Calculated properties

* 3C-SiC, Ag atom occupying a Si lattice site, 3C polytype, charge -2, spin 1/2, about C3v symmetry, nucleus: Si with 4 C at 1.84 to 1.91 Å, 1.84 Å from the atom with the most spin, mean of 3 alike: PBEsol on HSE06 geometries (remark: a mean over unlike nuclei or directions; the isotropic part lacks core polarization) isotropic ²⁹Si hyperfine coupling a 13.5 MHz, axial ²⁹Si hyperfine coupling b (A∥ = a + 2b) -0.04 MHz